DFT results

1. RuSmGe (P4/nmm): r²SCAN (remark: 4f moments left out) magnetic moment per atom 0.00 μB/atom